[PBEsol on HSE06 geometries] wurtzite aluminum nitride, nearest-neighbor Sc_Al–Ca_Al pair, charge 0, spin 1/2, about C1 symmetry, nucleus: N with 4 Al at 1.85 to 1.90 Å, 2.78 Å from the atom with the most spin: isotropic ¹⁴N hyperfine coupling a = 2.30 MHz, axial ¹⁴N hyperfine coupling b (A∥ = a + 2b) = 4.13 MHz, quadrupole coupling eQVzz/h of ¹⁴N = -0.14 MHz, net spin on the atom (in its Voronoi cell) = 0.077 electrons
[PBEsol on HSE06 geometries] hexagonal gallium nitride, Ru_Ga, charge -1, spin 2, about Cs symmetry, nucleus: N with 3 Ga at 1.90 Å and 1 Ru at 2.15 Å, 2.15 Å from the atom with the most spin, mean of 2 alike (remark: the ground state is unsure): isotropic ¹⁴N hyperfine coupling a = 4.23 MHz, axial ¹⁴N hyperfine coupling b (A∥ = a + 2b) = 0.88 MHz, quadrupole coupling eQVzz/h of ¹⁴N = -0.71 MHz, net spin on the atom (in its Voronoi cell) = 0.189 electrons